First-principles data

| compound | symmetry | functional | result |
|---|---|---|---|
| C₁₅H₁₇N₅O | P1̄ | r2SCAN+rVV10 | me* (20° from [11̄0]) 3.1 m_0; me* (18° from [110]) 5.3 m_0 |
| YScSe₂ | R3m | r2SCAN | interband contribution to ε2 at 0.5 eV 52; interband contribution to ε2 at 0.75 eV 53; interband contribution to ε2 at 1 eV 33; interband contribution to ε2 at 1.25 eV 31; interband contribution to ε2 at 1.5 eV 21; interband contribution to ε2 at 2 eV 6.1 |
| ErCo₂Ge₂ | I4/mmm | r2SCAN | shortest Co–Ge bond length 2.31 angstrom; shortest Er–Ge bond length 3.08 angstrom |
| C₇H₈N₂ | I4̄ | r2SCAN+rVV10 | mean Bader effective charge QB of C 0.14 e; mean Bader effective charge QB of H 0.20 e; mean Bader effective charge QB of N -1.31 e |
| MgRuSi | Pnma | r2SCAN | average volume per atom 15.3 Å^3/atom |
| PaZrN₃ | C2/m | r2SCAN | electron m* at 6° relative to the a–b plane normal 0.73 m_0; me*[010] 1.0 m_0; electron effective mass in a direction tilted 6 degrees from the a axis 1.3 m_0 |
| LaIrAuGe₂ | P4/nmm | r2SCAN | modulus of rigidity (G) 40.9 GPa; Young's modulus of elasticity 111 GPa; Poisson's coefficient ν 0.36; theoretical density 11.2 g/cc; B 129 GPa; universal elastic anisotropy (AU) 0.87 |
| Ag₃SeF | P2₁/c | r2SCAN shifted to the HSE06 gap | nc(589 nm) 3.14; refractive index n at 589 nm for polarisation normal to (100) 3.29; refractive index n along [010] at λ = 589 nm 3.71 |
| NaBaScBr6 | P-31c | r2SCAN+rVV10 | me* (∥ ab) 16 m_0; conduction-band effective mass along c 13 m_0 |
| Rb3InO3 | C2/m | r2SCAN | convex hull distance ΔE_hull 8 meV/atom; atomization energy per atom 3.40 eV atom⁻¹; theoretical density 4.49 g/cc |
| ordered BeBr₁.₅Cl₀.₅ | Cm | r2SCAN+rVV10 | shortest Be–Cl bond length 2.03 angstrom; shortest Be–Br bond length 2.19 angstrom |
| RbK₂PtO₄ | I4̄m2 | r2SCAN shifted to the HSE06 gap | calculated optical absorption onset relative to Eg 0.04 eV; photon energy at which the direct absorption coefficient reaches 10 μm⁻¹ 2.34 eV; direct absorption coefficient at 589 nm 1.3 per μm; ideal solar cell efficiency η (thickness L = 0.5 μm, direct absorption) 17.5 % |
| HfPt₃Al | C2/m | r2SCAN | reflectance at a wavelength of 450 nm 43 %; reflectance at a wavelength of 550 nm 50 %; reflectance at a wavelength of 633 nm 52 %; reflectance at a wavelength of 650 nm 53 % |
| BaGaGeH | P3m1 | r2SCAN | elastic constant C11 122 GPa; elastic constant C12 22.5 GPa; elastic constant C13 24.1 GPa; elastic constant C33 71.1 GPa; elastic constant C44 41.4 GPa; elastic constant C14 -17.6 GPa |
| NH4B3O5 | C2/c | r2SCAN shifted to the HSE06 gap | photon energy at which the direct absorption coefficient reaches 1 μm⁻¹ 8.47 eV; calculated optical absorption onset relative to Eg 0.78 eV; photon energy at which the direct absorption coefficient reaches 10 μm⁻¹ 9.23 eV; direct absorption coefficient at 589 nm 0.00 per μm; ideal solar cell efficiency η (thickness L = 0.5 μm, direct absorption) 0.0 % |
| VZnAl₂ | P4/mmm | r2SCAN | Vzz(V) -2.25 ×10²¹ V/m²; V-site field-gradient asymmetry parameter 0.82; unsigned quadrupole coupling constant (QCC) of V 2.83 MHz; highest ν_NQR(V) 0.563 MHz; Vzz(Zn) 3.21 ×10²¹ V/m²; Zn-site field-gradient asymmetry parameter 0.20 |
| ordered TiCoNiGa₀.₅Al₀.₅ | P4̄m2 | r2SCAN | shortest Ni–Al bond length 2.53 angstrom; shortest Ti–Co bond length 2.53 angstrom; shortest Ti–Ni bond length 2.53 angstrom; shortest Co–Ga bond length 2.54 angstrom |
| NaInBr4 | P212121 | r2SCAN+rVV10 | unsigned quadrupole coupling constant (QCC) of In 50.3 MHz; highest ν_NQR(In) 7.98 MHz |
| C₁₄H₁₅N₃O₅S₂ | P1 | r2SCAN+rVV10 | mean C Bader volume 10.6 Å^3; mean H Bader volume 5.3 Å^3; mean O Bader volume 17.0 Å^3; mean N Bader volume 13.4 Å^3; mean S Bader volume 15.4 Å^3 |
| ScRuRhSi2 | I-4m2 | r2SCAN | Si 3p electron count per atom (filled states) 2.9; occupied Si 3p band centre relative to EF -3.99 eV |
| MnAm₂SbO₇ | Imma | r2SCAN+U | Mn 3d projected DOS at the Fermi level (states/eV per Mn atom) 0.29; Am 6d projected DOS at the Fermi level (states/eV per Am atom) 0.046; Am 5f projected DOS at the Fermi level (states/eV per Am atom) 1.47; Sb 5s projected DOS at the Fermi level (states/eV per Sb atom) 0.004; Sb 5p projected DOS at the Fermi level (states/eV per Sb atom) 0.009; O 2p projected DOS at the Fermi level (states/eV per O atom) 0.12 |
| Zr₅Si₃P | P6₃/mcm | r2SCAN | DOS at the Fermi level 0.38 per eV per atom |
| ordered Hf₂Te₂.₅S₀.₅ | C2/m | r2SCAN+rVV10 | volume-normalised absorption cross-section of a small spherical particle in water over 400–700 nm 16 μm²/μm³; volume-normalised absorption cross-section of a small spherical particle in water over 700–1350 nm 3.9 μm²/μm³ |
| FePd₅Cu₄ | P4/mmm | r2SCAN | real part of the dielectric function at 633 nm -11; imaginary dielectric function ε2(633 nm) 21 |
| FrAl(NH₂)₄ | P4/n | r2SCAN+rVV10 | splitting of the top two valence bands 0.00 eV |
| CsCaICl₂ | P4/mmm | r2SCAN+rVV10 shifted to the HSE06 gap | n∞ 1.73; electronic contribution to the dielectric constant 2.98; n(589 nm) 1.76; long-wavelength birefringence 0.022; Δn at 589 nm 0.026; Abbe's number 36 |
| MgZrAu₂Zn₂ | P3̄m1 | r2SCAN | mean Mg Bader volume 6.1 Å^3; mean Zr Bader volume 15.0 Å^3; mean Au Bader volume 26.9 Å^3; mean Zn Bader volume 15.3 Å^3 |
| HfTeSe₄ | P2/m | r2SCAN+rVV10 shifted to the HSE06 gap | calculated optical absorption onset relative to Eg 0.18 eV; photon energy at which the direct absorption coefficient reaches 10 μm⁻¹ 1.73 eV; direct absorption coefficient at 589 nm 43 per μm; ideal solar cell efficiency η (thickness L = 0.5 μm, direct absorption) 29.2 % |
| ZrNiZn₂ | Cmcm | r2SCAN | DOS at the Fermi level 0.60 per eV per atom |
| NbVCl₆ | P3̄1m | r2SCAN+U+rVV10 | electron density-of-states effective mass 7.0 m_0; effective density of states at the conduction band edge at 300 K 4.6e+20 per cm³; energy difference from the first conduction band to the next with the same spin 0.00 eV; ΔE from CBM to opposite-spin CBM 0.30 eV; hole effective mass mp* 1.5 m_0; density of states effective mass of holes 4.3 m_0 |
| Mg₃PdPt | Cmcm | r2SCAN | shortest Mg–Pt bond length 2.67 angstrom; shortest Mg–Pd bond length 2.69 angstrom |
| Ti₂FePt₂CuAl₂ | P4̄m2 | r2SCAN | magnetization M 0.00 μB per atom |